First-principles data

## Ni5 Rh3 (Cmmm, no. 65)
BLYP results
density of states N(E) averaged over approximately E_F ± 0.2 eV: 1.763 states/eV per atom
near-E_F spin polarization: -23.34 %
maximum atom-resolved spin moment: 0.623 μ_B

## Al2 As1 Ga1 P2 (I4mm, no. 107), +1.5% (110) biaxial strain, out-of-plane dimension fixed
DFT-r2SCAN results
density of states N(E) averaged over approximately E_F ± 0.2 eV: 0.403 states/eV per atom
total energy per atom referenced to zero strain: 5.185 meV atom⁻¹
direction-averaged in-plane stress σ_ip (positive for tension): 3.198 GPa

## monteponite (cadmium(II) oxide), -1.5% [001] uniaxial strain
vdW-DF3-opt2 results
density of states N(E) averaged over approximately E_F ± 0.2 eV: 0.213 states/eV per atom
mean Fermi speed: 2.251 10⁵ m/s
total energy per atom referenced to zero strain: 1.326 meV atom⁻¹
uniaxial stress (tension positive): -2.128 GPa

## Ga1 In2 La3 (P-3m1, no. 164), (11-20)-plane biaxial strain: +1.6%
r2SCAN+rVV10 results
density of states N(E) averaged over approximately E_F ± 0.2 eV: 0.469 states/eV per atom
total energy per atom referenced to zero strain: 5.209 meV atom⁻¹
direction-averaged in-plane stress σ_ip (positive for tension): 1.709 GPa

## nickel germanide (NiGe) (P213, no. 198)
SCAN+rVV10 results
density of states N(E) averaged over approximately E_F ± 0.2 eV: 0.374 states/eV per atom

## ScTi2NiO6 (R3)
revTPSS results
density of states N(E) averaged over approximately E_F ± 0.2 eV: 0.452 states/eV per atom
near-E_F spin polarization: -98.22 %
maximum atom-resolved spin moment: 1.398 μ_B

## Ag3 Pd2 Sn1 (C2, no. 5), at p = 10 GPa
TM results
density of states N(E) averaged over approximately E_F ± 0.2 eV: 0.330 states/eV per atom

## Ce1 Pt1 (Cmcm, no. 63)
DFT (LDA) results
density of states N(E) averaged over approximately E_F ± 0.2 eV: 3.221 states/eV per atom
mean Fermi speed: 1.210 10⁵ m/s
near-E_F spin polarization: 47.59 %
maximum atom-resolved spin moment: 0.344 μ_B

## Cd2 Eu1 Sb2 (P-3m1, no. 164)
PBEsol+SOC results
density of states N(E) averaged over approximately E_F ± 0.2 eV: 0.726 states/eV per atom
maximum atom-resolved spin moment: 6.569 μ_B
magnitude of the largest atomic orbital magnetic moment: 0.226 μ_B

## Cd2 Hg2 K1 Sb3 (R-3m, no. 166)
DFT-PBEsol results
density of states N(E) averaged over approximately E_F ± 0.2 eV: 0.158 states/eV per atom

## Hf2 S5 Sn1 Te1 (P3m1, no. 156)
DFT-r2SCAN results
remark: doubtful: the average over energy may be far from the value at the Fermi level itself, and can even change the other way
density of states N(E) averaged over approximately E_F ± 0.2 eV: 0.127 states/eV per atom

## Ta5Nb2 (I4/mmm), -4.5% biaxial strain in the (001) plane, other dimensions held
DFT-PBEsol results
density of states N(E) averaged over approximately E_F ± 0.2 eV: 1.231 states/eV per atom
total energy per atom referenced to zero strain: 112.5 meV atom⁻¹
direction-averaged in-plane stress σ_ip (positive for tension): -24.66 GPa

## Co1 Cu1 Pt4 Ru2 (P4/mmm, no. 123), (001)-plane biaxial strain: -0.5%
DFT-HSE06 results
density of states N(E) averaged over approximately E_F ± 0.2 eV: 0.481 states/eV per atom
near-E_F spin polarization: 15.95 %
maximum atom-resolved spin moment: 2.393 μ_B

## CoRhAs2 (Pmn21)
DFT-r2SCAN results
density of states N(E) averaged over approximately E_F ± 0.2 eV: 0.550 states/eV per atom
Hill shear modulus: 71.48 GPa
Young's modulus (Voigt–Reuss–Hill average): 187.5 GPa
total-energy difference E − E_P21/m: 30.60 meV atom⁻¹
ν_H: 0.312
longitudinal wave velocity of the polycrystalline aggregate: 5.408 km/s

## Al5 Co1 (P4/mmm, no. 123)
MS2 results
density of states N(E) averaged over approximately E_F ± 0.2 eV: 0.370 states/eV per atom

## Bi1 N1 Ni1 O1 (P4/nmm, no. 129), at p = 6 GPa
DFT-r2SCAN results
density of states N(E) averaged over approximately E_F ± 0.2 eV: 0.211 states/eV per atom